We ran r2SCAN on NiYbSi2 (space group Cmcm, no. 63) and found that its highest phonon frequency ω_max is 437 cm-1, its first moment of the normalized phonon density of states is 222 cm-1, its Debye temperature from the mean lattice vibrational frequency is 425 K, its widest phononic band gap is 41 cm-1, its ZPVE is 41.2 meV per atom and its isochoric specific heat capacity (298 K) is 0.310 J g⁻¹ K⁻¹.
When PdNa2Se2 (space group Cmc2_1, no. 36) is calculated with r2SCAN, the highest phonon frequency ω_max is 249 cm-1, the highest zone-center longitudinal optical phonon frequency is 249 cm-1, the first moment of the normalized phonon density of states is 140 cm-1, the Debye temperature from the mean lattice vibrational frequency is 269 K, the widest phononic band gap is 0 cm-1 and the ZPVE is 26.0 meV per atom.
When Sr2Si2O5(OH)2·H2O (space group Fdd2) is calculated with r2SCAN, the highest phonon frequency ω_max is 3215 cm-1, the highest zone-center longitudinal optical phonon frequency is 3215 cm-1, the first moment of the normalized phonon density of states is 730 cm-1, the Debye temperature from the mean lattice vibrational frequency is 1400 K, the widest phononic band gap is 905 cm-1 and the ZPVE is 135.7 meV per atom.
When Tl3BS3 (space group P2_1/m, no. 11) is calculated with r2SCAN, the highest phonon frequency ω_max is 837 cm-1, the highest zone-center longitudinal optical phonon frequency is 837 cm-1, the first moment of the normalized phonon density of states is 193 cm-1, the Debye temperature from the mean lattice vibrational frequency is 370 K, the widest phononic band gap is 366 cm-1 and the ZPVE is 35.8 meV per atom.
When AgCuF5 (space group Cmcm) is calculated with r²SCAN+rVV10 (remark: has imaginary modes; may be too low, without LO-TO splitting), the highest phonon frequency ω_max is 543 cm-1.
We ran r2SCAN on La2Ag2O2SeS (space group P4mm) and found that its highest phonon frequency ω_max is 532 cm-1, its highest zone-center longitudinal optical phonon frequency is 531 cm-1, its first moment of the normalized phonon density of states is 183 cm-1, its Debye temperature from the mean lattice vibrational frequency is 351 K, its widest phononic band gap is 15 cm-1 and its ZPVE is 34.0 meV per atom.
When lithium selenate (Li2SeO4) (space group R-3, no. 148) is calculated with r2SCAN, the highest phonon frequency ω_max is 945 cm-1, the highest zone-center longitudinal optical phonon frequency is 945 cm-1, the first moment of the normalized phonon density of states is 426 cm-1, the Debye temperature from the mean lattice vibrational frequency is 816 K, the widest phononic band gap is 283 cm-1 and the ZPVE is 79.1 meV per atom.
When Ho2SiO4S (space group Pbcm, no. 57) is calculated with r2SCAN, the highest phonon frequency ω_max is 1030 cm-1, the highest zone-center longitudinal optical phonon frequency is 1022 cm-1, the first moment of the normalized phonon density of states is 382 cm-1, the Debye temperature from the mean lattice vibrational frequency is 733 K, the widest phononic band gap is 255 cm-1 and the ZPVE is 71.1 meV per atom.
When strontium pyrotantalate (Sr2Ta2O7) (space group C2/m, no. 12) is calculated with r2SCAN, the highest phonon frequency ω_max is 922 cm-1, the highest zone-center longitudinal optical phonon frequency is 918 cm-1, the first moment of the normalized phonon density of states is 334 cm-1, the Debye temperature from the mean lattice vibrational frequency is 642 K, the widest phononic band gap is 169 cm-1 and the ZPVE is 62.2 meV per atom.
We ran r²SCAN+rVV10 on tantalum tetrachloride (TaCl4) (space group C2/m, no. 12) and found that its highest phonon frequency ω_max is 408 cm-1, its highest zone-center longitudinal optical phonon frequency is 408 cm-1, its first moment of the normalized phonon density of states is 195 cm-1, its Debye temperature from the mean lattice vibrational frequency is 373 K, its widest phononic band gap is 51 cm-1 and its ZPVE is 36.2 meV per atom.
When BaCoSe2O6 (space group Pnma, no. 62) is calculated with r²SCAN+U, the highest phonon frequency ω_max is 826 cm-1, the highest zone-center longitudinal optical phonon frequency is 826 cm-1, the first moment of the normalized phonon density of states is 330 cm-1, the Debye temperature from the mean lattice vibrational frequency is 633 K, the widest phononic band gap is 152 cm-1 and the ZPVE is 61.4 meV per atom.
We ran r²SCAN+rVV10 on rock-salt manganese telluride (space group Fm-3m, no. 225) and found that its highest phonon frequency ω_max is 191 cm-1, its highest zone-center longitudinal optical phonon frequency is 191 cm-1, its first moment of the normalized phonon density of states is 105 cm-1, its Debye temperature from the mean lattice vibrational frequency is 202 K, its widest phononic band gap is 0 cm-1 and its ZPVE is 19.6 meV per atom. In experiments on MnTe (hexagonal, P63/mmc), the Debye temperature is 160 K.
When ordered MnGa0.5Al0.5 (space group Pmmm, no. 47) is calculated with r2SCAN, the highest phonon frequency ω_max is 358 cm-1, the first moment of the normalized phonon density of states is 206 cm-1, the Debye temperature from the mean lattice vibrational frequency is 394 K, the widest phononic band gap is 0 cm-1, the ZPVE is 38.2 meV per atom and the isochoric specific heat capacity (298 K) is 0.442 J g⁻¹ K⁻¹.
We ran r2SCAN on Pd5La (space group P6/mmm, no. 191) and found that its highest phonon frequency ω_max is 276 cm-1, its first moment of the normalized phonon density of states is 123 cm-1, its Debye temperature from the mean lattice vibrational frequency is 235 K, its widest phononic band gap is 0 cm-1, its ZPVE is 22.8 meV per atom and its isochoric specific heat capacity (298 K) is 0.215 J g⁻¹ K⁻¹.
We ran r2SCAN on Al2CuIr (space group Cmme, no. 67) and found that its highest phonon frequency ω_max is 530 cm-1, its first moment of the normalized phonon density of states is 229 cm-1, its Debye temperature from the mean lattice vibrational frequency is 440 K, its widest phononic band gap is 0 cm-1, its ZPVE is 42.7 meV per atom and its isochoric specific heat capacity (298 K) is 0.286 J g⁻¹ K⁻¹.
We ran r2SCAN on Sr4NF5 (space group Immm, no. 71) and found that its highest phonon frequency ω_max is 473 cm-1, its highest zone-center longitudinal optical phonon frequency is 473 cm-1, its first moment of the normalized phonon density of states is 207 cm-1, its Debye temperature from the mean lattice vibrational frequency is 397 K, its widest phononic band gap is 0 cm-1 and its ZPVE is 38.5 meV per atom.